{"compound": "Mg2AgGaTe4", "space_group": "I-42m", "method": "DFT (LDA)", "lowest zone-center optical phonon frequency (negative if imaginary) [cm⁻¹]": 37.93}
{"compound": "ordered Zn0.75Hg0.25S", "space_group": "P-43m", "method": "rev-vdW-DF2", "V/N [A^3/atom]": 22}